Calculations on Bi2Cu2HfO4Se2 (I4/mmm) with r²SCAN yield an electron DOS effective mass of 0.25 m₀, an effective density of states for electrons at T = 300 K of 3.1e+18 per cm³, an energy separation between the two lowest conduction bands of 0.82 eV, a hole effective mass of 0.89 m₀, a hole DOS effective mass of 2.9 m₀ and a valence-band effective DOS at 300 K of 1.2e+20 per cm³.
Calculations on strontium nitride (Sr3N2) (Ia-3) with r²SCAN yield an electron DOS effective mass of 0.26 m₀, an effective density of states for electrons at T = 300 K of 3.4e+18 per cm³, an energy separation between the two lowest conduction bands of 1.56 eV, a hole effective mass of 4.2 m₀, a hole DOS effective mass of 8.3 m₀ and a valence-band effective DOS at 300 K of 6e+20 per cm³.